First-principles data

With HISS, we obtain for chlorine interstitial near the heterointerface of an amorphous HfO<sub>2</sub> film on amorphous InGaZn<sub>4</sub>O<sub>7</sub> (3.2 Å into the amorphous InGaZn4O7 from interface 2, bonded to 3 Hf + 1 In + 1 Zn at charge +3, bonded to 2 Zn at charge -1) (remark: one site in one model; shallow levels aren't counted; includes a wider rearrangement of the stack; its depth differs with its charge) a stable charge with the Fermi level at the VBM of amorphous InGaZn4O7 of 3 e and a stable charge with the Fermi level at the CBM of amorphous InGaZn4O7 of -1 e.